Simulation summary

## LaBaSe2 [P6_3/mmc, No. 194]
r²SCAN+rVV10 results
unscreened Drude plasma frequency ħω_p: 3.30 eV
smallest principal Drude plasma energy ħω_p: 3.19 eV
lowest plasmon energy ħω_pl: 1.57 eV
width of the transparent window on the high-energy side of the plasmon: 0.00 eV
total solar absorptance of an opaque surface: 67 %
light transmittance τv of a 10 nm layer: 83 %

## Y2Rh2Cu [C2/c]
DFT-r2SCAN results
unscreened Drude plasma frequency ħω_p: 3.36 eV
smallest principal Drude plasma energy ħω_p: 3.10 eV
lowest plasmon energy ħω_pl: 11.59 eV
total solar absorptance of an opaque surface: 44 %
light transmittance τv of a 10 nm layer: 23 %
width of the hyperbolic region: 0.00 eV

## tantalum digermanide (TaGe2) [I4/mmm, No. 139]
DFT-r2SCAN results
unscreened Drude plasma frequency ħω_p: 5.83 eV
smallest principal Drude plasma energy ħω_p: 4.85 eV
lowest plasmon energy ħω_pl: 19.57 eV
total solar absorptance of an opaque surface: 42 %
light transmittance τv of a 10 nm layer: 17 %
width of the hyperbolic region: 0.00 eV

## Sr10As4O3 [I4/mmm, No. 139]
r²SCAN+rVV10 results
unscreened Drude plasma frequency ħω_p: 2.44 eV
smallest principal Drude plasma energy ħω_p: 1.31 eV
lowest plasmon energy ħω_pl: 1.60 eV
width of the transparent window on the high-energy side of the plasmon: 0.94 eV
total solar absorptance of an opaque surface: 66 %
light transmittance τv of a 10 nm layer: 90 %

## Al8LaBa3 [R3m, No. 160]
DFT-r2SCAN results
unscreened Drude plasma frequency ħω_p: 4.09 eV
smallest principal Drude plasma energy ħω_p: 3.81 eV
lowest plasmon energy ħω_pl: 11.50 eV
quasi-static Q_LSPR (−ε1/ε2) at 633 nm: 0.33
total solar absorptance of an opaque surface: 36 %
light transmittance τv of a 10 nm layer: 22 %

## In3Ag2La2 [Cmcm, No. 63]
DFT-r2SCAN results
unscreened Drude plasma frequency ħω_p: 2.65 eV
smallest principal Drude plasma energy ħω_p: 2.29 eV
lowest plasmon energy ħω_pl: 11.40 eV
quasi-static Q_LSPR (−ε1/ε2) at 633 nm: 0.11
total solar absorptance of an opaque surface: 45 %
light transmittance τv of a 10 nm layer: 27 %

## BiInPt5 [P4/mmm, No. 123]
DFT-r2SCAN results
unscreened Drude plasma frequency ħω_p: 3.31 eV
smallest principal Drude plasma energy ħω_p: 3.17 eV
lowest plasmon energy ħω_pl: 21.35 eV
quasi-static Q_LSPR (−ε1/ε2) at 633 nm: 0.30
total solar absorptance of an opaque surface: 34 %
light transmittance τv of a 10 nm layer: 16 %

## Pt3W [I4/mmm, No. 139]
DFT-r2SCAN results
unscreened Drude plasma frequency ħω_p: 5.09 eV
smallest principal Drude plasma energy ħω_p: 3.95 eV
total solar absorptance of an opaque surface: 39 %
light transmittance τv of a 10 nm layer: 12 %
width of the hyperbolic region: 0.00 eV
mean ε2 over 800–2500 nm (interband only, no Drude term): 36

## SnPd5Mg2Si2 [P4/mbm, No. 127]
DFT-r2SCAN results
unscreened Drude plasma frequency ħω_p: 3.93 eV
smallest principal Drude plasma energy ħω_p: 3.46 eV
lowest plasmon energy ħω_pl: 17.38 eV
quasi-static Q_LSPR (−ε1/ε2) at 633 nm: 0.62
total solar absorptance of an opaque surface: 36 %
light transmittance τv of a 10 nm layer: 33 %

## Ga2ZnRh4Sc [P4/mmm, No. 123]
DFT-r2SCAN results
unscreened Drude plasma frequency ħω_p: 3.81 eV
smallest principal Drude plasma energy ħω_p: 3.71 eV
lowest plasmon energy ħω_pl: 14.13 eV
total solar absorptance of an opaque surface: 48 %
light transmittance τv of a 10 nm layer: 22 %
width of the hyperbolic region: 0.00 eV

## MoCrAl2B2 [Amm2]
DFT-r2SCAN results
unscreened Drude plasma frequency ħω_p: 2.28 eV
smallest principal Drude plasma energy ħω_p: 1.25 eV
lowest plasmon energy ħω_pl: 21.88 eV
total solar absorptance of an opaque surface: 52 %
light transmittance τv of a 10 nm layer: 20 %
width of the hyperbolic region: 0.05 eV

## AlIr2Mg3Y3 [P-62m, No. 189]
DFT-r2SCAN results
unscreened Drude plasma frequency ħω_p: 3.66 eV
smallest principal Drude plasma energy ħω_p: 2.80 eV
lowest plasmon energy ħω_pl: 13.11 eV
quasi-static Q_LSPR (−ε1/ε2) at 633 nm: 0.32
total solar absorptance of an opaque surface: 37 %
light transmittance τv of a 10 nm layer: 22 %

## Ru3Sc4Ge [R-3m, No. 166]
DFT-r2SCAN results
unscreened Drude plasma frequency ħω_p: 3.94 eV
smallest principal Drude plasma energy ħω_p: 3.70 eV
lowest plasmon energy ħω_pl: 13.15 eV
quasi-static Q_LSPR (−ε1/ε2) at 633 nm: 0.06
total solar absorptance of an opaque surface: 44 %
light transmittance τv of a 10 nm layer: 32 %

## ScMg3Au2 [Pmc21]
DFT-r2SCAN results
unscreened Drude plasma frequency ħω_p: 3.87 eV
smallest principal Drude plasma energy ħω_p: 3.09 eV
lowest plasmon energy ħω_pl: 11.53 eV
quasi-static Q_LSPR (−ε1/ε2) at 633 nm: 0.65
total solar absorptance of an opaque surface: 31 %
light transmittance τv of a 10 nm layer: 25 %

## RuSnS [P2_1/c, No. 14]
DFT-r2SCAN results
unscreened Drude plasma frequency ħω_p: 2.23 eV
smallest principal Drude plasma energy ħω_p: 1.85 eV
lowest plasmon energy ħω_pl: 19.36 eV
total solar absorptance of an opaque surface: 52 %
light transmittance τv of a 10 nm layer: 28 %
width of the hyperbolic region: 0.00 eV

## Ni3La2Si5 [Ibam, No. 72]
DFT-r2SCAN results
unscreened Drude plasma frequency ħω_p: 3.26 eV
smallest principal Drude plasma energy ħω_p: 2.43 eV
lowest plasmon energy ħω_pl: 15.75 eV
total solar absorptance of an opaque surface: 46 %
light transmittance τv of a 10 nm layer: 25 %
width of the hyperbolic region: 0.00 eV

## AgPd6Ge [P4/mmm, No. 123]
DFT-r2SCAN results
unscreened Drude plasma frequency ħω_p: 4.80 eV
smallest principal Drude plasma energy ħω_p: 4.46 eV
quasi-static Q_LSPR (−ε1/ε2) at 633 nm: 0.40
total solar absorptance of an opaque surface: 34 %
light transmittance τv of a 10 nm layer: 25 %
width of the hyperbolic region: 0.00 eV

## YSc3Ir2 [Pmc21]
DFT-r2SCAN results
unscreened Drude plasma frequency ħω_p: 1.95 eV
smallest principal Drude plasma energy ħω_p: 1.86 eV
lowest plasmon energy ħω_pl: 12.45 eV
total solar absorptance of an opaque surface: 48 %
light transmittance τv of a 10 nm layer: 29 %
width of the hyperbolic region: 0.00 eV

## Al4AuRu3 [Pmmm, No. 47]
DFT-r2SCAN results
unscreened Drude plasma frequency ħω_p: 5.06 eV
smallest principal Drude plasma energy ħω_p: 4.21 eV
lowest plasmon energy ħω_pl: 22.57 eV
total solar absorptance of an opaque surface: 48 %
light transmittance τv of a 10 nm layer: 27 %
width of the hyperbolic region: 0.00 eV

## Au2Pd6Hf [C2/m, No. 12]
DFT-r2SCAN results
unscreened Drude plasma frequency ħω_p: 4.01 eV
smallest principal Drude plasma energy ħω_p: 3.17 eV
quasi-static Q_LSPR (−ε1/ε2) at 633 nm: 0.23
total solar absorptance of an opaque surface: 38 %
light transmittance τv of a 10 nm layer: 23 %
width of the hyperbolic region: 0.00 eV

## Pd9TiTe2 [P4/mmm, No. 123]
DFT-r2SCAN results
unscreened Drude plasma frequency ħω_p: 3.14 eV
smallest principal Drude plasma energy ħω_p: 2.44 eV
quasi-static Q_LSPR (−ε1/ε2) at 633 nm: 0.10
total solar absorptance of an opaque surface: 40 %
light transmittance τv of a 10 nm layer: 19 %
width of the hyperbolic region: 0.00 eV

## ZnSn2 [Fm-3m]
DFT-r2SCAN results
unscreened Drude plasma frequency ħω_p: 7.92 eV
lowest plasmon energy ħω_pl: 13.13 eV
quasi-static Q_LSPR (−ε1/ε2) at 633 nm: 3.9
total solar absorptance of an opaque surface: 12 %
light transmittance τv of a 10 nm layer: 28 %
mean ε2 over 800–2500 nm (interband only, no Drude term): 44

## GaZn3 [P2_1/m, No. 11]
DFT-r2SCAN results
unscreened Drude plasma frequency ħω_p: 9.06 eV
smallest principal Drude plasma energy ħω_p: 6.55 eV
lowest plasmon energy ħω_pl: 12.64 eV
quasi-static Q_LSPR (−ε1/ε2) at 633 nm: 0.47
total solar absorptance of an opaque surface: 21 %
light transmittance τv of a 10 nm layer: 10 %

## LaSb3 [Pm-3m, No. 221]
r²SCAN+rVV10 results
unscreened Drude plasma frequency ħω_p: 7.38 eV
lowest plasmon energy ħω_pl: 14.79 eV
quasi-static Q_LSPR (−ε1/ε2) at 633 nm: 0.43
total solar absorptance of an opaque surface: 28 %
light transmittance τv of a 10 nm layer: 18 %
mean ε2 over 800–2500 nm (interband only, no Drude term): 40